DFT results

Within a mean-field microkinetic model on optB88-vdW//rev-vdW-DF2 (worse than guessing on published processes), thermal ALD of CoAl on Al/Co-terminated CoAl(110) using Co$_2$(CO)$_8$, Al(CH$_3$)$_2$Cl and H$_2$ in sequence (doses: 10 Pa for 2 s then 100 Pa for 10 s then 100 Pa for 10 s, with 5 s purges) (remark: this model missed its lab check; growth from the precursor alone may be false; the model has no sink for the precursor's carbon, so any that stays limits growth; unlimited, CVD-like growth from an endless supply of gas, off the film's composition, with solid C favoured) is found to have a net Al growth per cycle (400 °C) of 14 atoms/nm² and a net Co growth per cycle (400 °C) of 160000 atoms/nm². a pair of neutral Ar and Cu atoms in vacuum (lowest-lying state found, central collision (b = 0), energy in the centre-of-mass frame) was studied in scalar-relativistic PBE0 (remark: not checked against measurements), where its distance of closest approach (at 1000 eV) equals 0.501 Å and its distance of closest approach (at 3000 eV) equals 0.3331 Å. the reaction of VO(OH)$_2$–OVO(OH)$_2$ (model compound for V$_2$O$_5$) with HF and the H$_3$O⁺ ion that cleaves the V–O linkage in water (pathway with the new ligand coordinating to the metal first, 3 additional explicit waters, preformed etchant complex at 1 mol/L) was studied in PBE0-D3(BJ)/SMD//B3LYP-D4 (remark: this method missed its lab check; includes the metal's uptake of water; the metal may hold too few waters; forms with a further bridge, which can be much lower, were left out), where its Gibbs energy of the reactant complex relative to the separated reactants (25 °C) equals 20.3 kJ/mol, its Gibbs energy of the first transition state relative to the separated reactants (V-F forms and H transfer, 25 °C) equals 42.6 kJ/mol, its Gibbs energy of the first intermediate relative to the separated reactants (with the bond whole and a new group other than water on the metal, 25 °C) equals -0.4 kJ/mol, its Gibbs energy of the second transition state relative to the separated reactants (H transfer, 25 °C) equals 35.2 kJ/mol, its Gibbs energy of the second intermediate relative to the separated reactants (with the bond whole and a new group other than water on the metal, 25 °C) equals 38.0 kJ/mol and its Gibbs energy of the third transition state relative to the separated reactants (V-O breaks, 25 °C) equals 49.4 kJ/mol. Within B3LYP-D4/C-PCM, the first transition state in the aqueous cleavage of the Si-O bond of SiH2(OH)-OSiH3 (a cluster model of hydrogen silsesquioxane) by HF2⁻ (3 further explicit waters, etchant at 1 mol/L, associative path; at this point: Si-F forms) is found to have a Si-O distance (bond to the leaving group) of 1.686 Å, a magnitude of the imaginary frequency of 74 cm-1, a Si-F distance (forming bond) of 2.341 Å and an angle between the forming bond and the bond to the leaving group of 178 degrees. a free-standing (112) film of 8 cation layers cut from tetragonal (P42/nmc) HfO2 (indexed on a 3.6 × 3.6 × 5.2 Å cell, bare) was studied in r²SCAN+rVV10 (remark: not checked against measurements; it may have no barrier to the lower form; only metastable), where its spacing between cation layers 7 and 8 (counted from the face with the higher vacuum level) equals 1.365 Å. CH$_3$C(CH$_2$)NCCH$_2$(ads) → CH$_3$C(CH$_2$)N(ads) + CH$_2$C(ads) on NiSi$_2$(111) with Si termination was studied in rev-vdW-DF2, where its C-N distance in the transition state (breaking bond) equals 2.29 Å, its magnitude of the transition state's imaginary frequency (rigid slab) equals 203 cm-1, its net Bader charge on the adsorbate in the transition state equals -2.50 e and its zero-point correction to the forward barrier equals -0.07 eV. An O atom (bonded to 2 Ga and 1 Zn; 3.58 Å from the defect) at interstitial H (charge -1; as H on metal; nearest metals Zn at 1.7 Å, Zn at 1.8 Å, Zn at 2.9 Å, In at 3.0 Å and Ga at 3.6 Å) in amorphous InGaZnO4 of low density (5.24 g/cm³) was studied in HSE06 on r²SCAN geometries (remark: such values missed their lab check; a learned potential made the glass; usually not the lowest form at this charge; includes a lasting rearrangement of the glass), where its quadrupole coupling C_Q of ¹⁷O equals 4.48 MHz. CH$_3$NCH$_2$* → CH$_3$NCH* + H* on the Al-terminated θ-CuAl$_2$(001) surface was studied in harmonic transition-state theory on optB88-vdW//rev-vdW-DF2 (remark: the same calculation in rev-vdW-DF2 missed its lab check on barriers), where its log10 of the forward rate constant in s⁻¹ (200 °C) equals 2.0, its log10 of the forward rate constant in s⁻¹ (300 °C) equals 4.0, its log10 of the forward rate constant in s⁻¹ (400 °C) equals 5.5, its log10 of the backward rate constant in s⁻¹ (300 °C, per site at unit coverages) equals 7.8 and its log10 of the reaction probability per collision from the gas (300 °C) equals 0.0.